Computed values

a bilayer of MoSSe (S-Mo-Se from the bottom) on MoSSe (Se-Mo-S from the bottom) sliding from AbA BcB to AbA CaC stacking, under a vertical pressure of 8 GPa, sites lettered from the bottom, anions in capitals by optB86b-vdW (remark: not checked against measurements; sensitive to the choice of valence shells) → formation energy of a shear domain wall within the FK model 1.778 eV/nm, tensile domain wall energy (Frenkel-Kontorova model) 2.854 eV/nm, tensile domain-wall width w from the Frenkel-Kontorova (FK) model 3.18 nm
AcBbA BcCaB → AcBbA CaAbC slide of an α-In2Se3-type Al2Te3 bilayer, upper layer fourfold side down, lower fourfold side up, sites lettered from the bottom, anions in capitals by optB86b-vdW (remark: not checked against measurements; sensitive to the choice of valence shells) → formation energy of a shear domain wall within the FK model 0.703 eV/nm, tensile domain wall energy (Frenkel-Kontorova model) 1.227 eV/nm, tensile domain-wall width w from the Frenkel-Kontorova (FK) model 7.07 nm